DFT results

At the RPBE on rescaled r2SCAN geometries level, cleavage along a (100) plane decorated with He interstitials in Mo (Im-3m) (2.52 He per nm² or 1 per 4 primitive cells of the plane, neutral cell, cut between atomic planes 1.58 Å apart) (remark: not checked against measurements; may be of another magnetic state) shows a change in work of separation per He solute atom vs. the undoped crystal, without surface relaxation of -4.53 eV, a maximum traction under rigid separation (estimated at the r2SCAN peak-traction opening) of 26.5 GPa and an estimated change in peak cohesive stress (σ<sub>max</sub> − σ<sub>max</sub>,pure)/σ<sub>max</sub>,pure at the r2SCAN peak-traction opening of -28.6 %.